Computed values

| formula | symmetry | system | functional | remark | result |
|---|---|---|---|---|---|
| diamond cubic Si | Fd-3m | Al on Si's site next to interstitial Ni, net spin 1 μB at charge 0 and 0 μB at charge -1 | DD-r²SCAN | - | E(0/-) - E_VBM 0.63 eV; E_CBM - E(0/-) 0.52 eV |
| Y_W + H adatom pair in a suspended 2H-WS2 monolayer | - | - | dielectric-dependent range-separated hybrid r²SCAN | the same atoms are lower as another defect; such values missed their lab check | E(+/0) - E_VBM 0.35 eV; E_CBM - E(+/0) 2.58 eV; CTL (+1/0) w.r.t. vacuum -6.08 eV; E(0/-) - E_VBM 1.29 eV; E_CBM - E(0/-) 1.64 eV; CTL (0/-1) w.r.t. vacuum -5.14 eV |
| cubic dysprosium oxide | - | substitutional Nb on the Dy site, substitutional site 8a, coordination number 6 with O ligands, mean bond length at the site 2.28 Å | r²SCAN with HSE06 band edges | less sure for a partly filled d or f shell; the host's gap may be too narrow | E(2+/+) - E_VBM 3.65 eV; E_CBM - E(2+/+) 1.80 eV; E(+/0) - E_VBM 4.52 eV; E_CBM - E(+/0) 0.94 eV; E(0/-) - E_VBM 4.99 eV; E_CBM - E(0/-) 0.46 eV |
| rutile germanium dioxide | - | substitutional Os on the Ge site, total magnetization (μB): 2 for q = 0, 1 for q = -1 | HISS | this method missed its lab check | E(0/-) - E_VBM 4.30 eV; E_CBM - E(0/-) 0.74 eV |
| wurtzite aluminum nitride | P63mc, no. 186 | Si–Ca complex (Si_{Al}–Ca_{Al}), charge-state-specific ground-state geometry | r2SCAN meta-GGA | the spin is unsure; the pair may not be bound; one charge would lose its carrier to a band; not checked against measurements | E(2+/+) - E_VBM -0.37 eV; pressure coefficient of the (+2/+1) transition level relative to the valence band maximum -5 meV/GPa; pressure coefficient of the depth of the (+2/+1) charge transition level below the conduction band edge 47 meV/GPa |
| diamond-cubic germanium | - | As-vacancy complex (V_{Ge}–As_{Ge}), charge-state-specific ground-state geometry | HSE06 hybrid DFT | the spin is unsure | E(-/2-) - E_VBM 0.44 eV; pressure coefficient of the (-1/-2) transition level relative to the valence band maximum -3 meV/GPa; pressure coefficient of the depth of the (-1/-2) charge transition level below the conduction band edge 53 meV/GPa |
| hexagonal lanthanum oxide | P-3m1, no. 164 | substitutional C on the La site, total magnetization (μB): 2 for q = +3, 1 for q = +2 | HISS | the same atoms are lower as another defect; the host itself traps this carrier about as well; this method missed its lab check | E(3+/2+) - E_VBM 1.04 eV; E_CBM - E(3+/2+) 4.86 eV |
| MgZn3Se4 | P-43m | interstitial N, an ordered alloy | G0W0@r²SCAN + r²SCAN relaxation energies | a lower state may be missing; the host's gap may be too narrow; not converged with the cell's size; not checked against measurements | E(0/-) - E_VBM 2.04 eV |
| alpha-gallium nitride | - | vacancy–Sn complex (V_{N}–Sn_{Ga}), charge-state-specific ground-state geometry | HSE06 hybrid DFT | not checked against measurements | E(2+/+) - E_VBM 2.54 eV; pressure coefficient of the (+2/+1) transition level relative to the valence band maximum -12 meV/GPa; pressure coefficient of the depth of the (+2/+1) charge transition level below the conduction band edge 50 meV/GPa |
| sapphire (alumina) | - | vacancy–C complex (V_{O}–C_{Al}), total magnetization (μB): 1 for q = +2, 0 for q = +1 | HSE06 hybrid DFT | one charge is never the lowest (negative U) | E(2+/+) - E_VBM 2.72 eV; E_CBM - E(2+/+) 5.40 eV |
| ordered GeSe0.75S0.25 | P-1, no. 2 | substitutional Si on the Se site, chemically ordered alloy, 2i site, 3 Ge neighbors, mean bond length 2.57 Å | G0W0@r²SCAN + r²SCAN+rVV10 relaxation energies | not converged with the cell's size; not checked against measurements | E(0/2-) - E_VBM 0.64 eV |
| bixbyite In2O3 | Ia-3 | C on O's site next to interstitial H, net spin 1 μB at charge +2 and 0 μB at charge +1 | DD-r²SCAN | it has rearranged away from the named sites; one charge is never the lowest (negative U) | E(2+/+) - E_VBM 2.68 eV; E_CBM - E(2+/+) 0.84 eV |